First-principles data

[PBE0] h-boron nitride, complex formed by an Al-on-B substitution and a B vacancy (remark: Al_B–v_B(-2) has rearranged away from the named sites; v_B can rearrange into a lower defect): pairing energy for Al(B)^{×} + V(B)′′ -> (Al(B)–V(B))′′ (positive if bound) = 2.19 eV
[hybrid DFT (HSE06)] α-quartz germanium(IV) oxide, complex formed by a N-on-O substitution and an Y-on-Ge substitution (remark: N_O–Y_Ge(+3) can rearrange into a lower defect; N_O–Y_Ge(+3) may not be converged; N_O–Y_Ge can rearrange into a lower defect; a lower state of N_O–Y_Ge(+3) may be missing; the host may rearrange around N_O(+2); Y_Ge can rearrange into a lower defect; the host may rearrange around Y_Ge(+2); a lower state of Y_Ge(+2) may be missing): pairing energy for Fermi level at the host's own trapped hole's level (positive if bound) = 1.97 eV
[PBE0] monoclinic ZrO2 (P21/c), Cl on O's site next to Hf on Zr's site: pairing energy for Cl(O)^{•} + Hf(Zr)^{×} -> (Cl(O)–Hf(Zr))^{•} (positive if bound) = 0.00 eV, pairing energy for Cl(O)^{×} + Hf(Zr)^{×} -> (Cl(O)–Hf(Zr))^{×} (positive if bound) = 0.00 eV, pairing energy for Cl(O)′ + Hf(Zr)^{×} -> (Cl(O)–Hf(Zr))′ (positive if bound) = 0.00 eV
[hybrid DFT (HSE06)] bixbyite diindium trioxide, complex formed by a C-on-O substitution and a W-on-In substitution (remark: the host may rearrange around C_O–W_In(+8); C_O–W_In(+8) may not be converged; C_O(+5) may not be converged; a level of C_O–W_In may be missing): pairing energy for C(O)^{•••••} + W(In)^{•••} -> (C(O)–W(In))^{••••••••} (positive if bound) = -4.81 eV
[hybrid DFT (HSE06)] Cu2O (Pn-3m), Mg on Cu's site next to Mg on Cu's site: pairing energy for Mg(Cu)^{•} + Mg(Cu)^{•} -> (Mg(Cu)–Mg(Cu))^{••} (positive if bound) = 0.14 eV
[PBE0] HfZrO4 (Pc), Al on Hf's site next to Ta on Hf's site, an ordered alloy: pairing energy for Al(Hf)^{×} + Ta(Hf)^{•} -> (Al(Hf)–Ta(Hf))^{•} (positive if bound) = 0.25 eV, pairing energy for Al(Hf)′ + Ta(Hf)^{•} -> (Al(Hf)–Ta(Hf))^{×} (positive if bound) = 0.39 eV, pairing energy for Al(Hf)′ + Ta(Hf)^{×} -> (Al(Hf)–Ta(Hf))′ (positive if bound) = 0.09 eV, pairing energy for Al(Hf)′ + Ta(Hf)′ -> (Al(Hf)–Ta(Hf))′′ (positive if bound) = -0.03 eV
[PBE0] CaF2 (Fm-3m), O on F's site next to interstitial F (remark: O_F–F_i(-2) is lower with its parts further apart): pairing energy for O(F)′ + F(i)′ -> (O(F)–F(i))′′ (positive if bound) = -0.44 eV
[PBE0] monoclinic indium gallium zinc oxide (P2/m), complex formed by an Al-on-Ga substitution and a Zn antisite on the Ga site, an ordered alloy: pairing energy for Al(Ga)^{×} + Zn(Ga)^{×} -> (Al(Ga)–Zn(Ga))^{×} (positive if bound) = 0.12 eV, pairing energy for Al(Ga)^{×} + Zn(Ga)′ -> (Al(Ga)–Zn(Ga))′ (positive if bound) = 0.04 eV